DFT results

At the r2SCAN level, the (001) surface of Ag2B2Se3S [C2] (ending in half a plane of S over B) shows a depth of empty surface states below the conduction band minimum of 0.58 eV and a direction-averaged surface stress (tensile positive) of 0.8 N/m. At the r²SCAN with HSE06 band edges level, F on S's site in LaPS [Pnma] (site 4c at 0.01 0.25 0.31, in the growth that favours it most) (remark: further charges may be stable) shows a formation energy (charge +1, Fermi level at VBM) of 0.05 eV. At the r2SCAN level, the (010) surface plane of double perovskite Ca2InOsO6 (O-terminated, with O beneath, from the bulk band edges) shows an ionization potential (IP) of 5.27 eV. At the r²SCAN+rVV10 level, the (001) surface plane of MgCdSn2P4 [I-4] (terminated by a half-occupied layer of CdSn, with 2 P beneath, from the bulk band edges) shows an ionization potential (IP) of 4.69 eV. At the r2SCAN level, the (001) surface of LaRuSi [P4/nmm] (ending in La over Si) shows a work function Φ of 2.32 eV. At the r²SCAN+rVV10 level, the (101) surface of Rb2SnTe5 [I4/mcm] (ending in Te over RbSn and, on the other side, ending in Te over RbTe) shows an average surface energy of 0.40 J/m2 and a mean tensile surface stress averaged over in-plane directions of 0.0 N/m. At the r²SCAN+rVV10 level, a dilute Si solute in NiAs-type ScTe [P63/mmc] (remark: it replaces Te) shows a ΔH_soln (at solute saturation) of 0.10 eV and a volume change of -6.0 Å³ per solute atom. At the r²SCAN with HSE06 band edges level, Zn on Sr's site in SrZnPF [P4/nmm] shows a N_unpaired (q = 0) of 0.00, a N_unpaired (q = -1) of 1 and a N_unpaired (q = -2) of 0.00. At the r²SCAN+rVV10 with HSE06 band edges level, the point defect Al_Ti in TiSnO3 [P21/m] (at the allowed chemical potentials that minimize its formation energy) shows a formation energy (charge +1, Fermi level at VBM) of 0.55 eV, a formation energy (charge 0, Fermi level at VBM) of 1.08 eV and a formation energy (charge -1, Fermi level at VBM) of 1.68 eV. According to r2SCAN, the (001) surface plane of TaMoN [P4/nmm] (N-terminated, with Ta beneath) has a perpendicular relaxation of the outermost nitrogen atoms away from the slab's central plane of 0.01 Å. At the r²SCAN with HSE06 band edges level, the point defect Si_i in SiC [P3m1] (remark: further charges may be stable) shows an emission bandwidth at 300 K for hole capture by a center of charge +3 of 0.29 eV. At the r2SCAN level, the (01-12) surface plane of Mg2Rh3Sb2 [R3m] (Mg-terminated, with Mg and 2 Rh beneath) shows a work function Φ of 3.33 eV.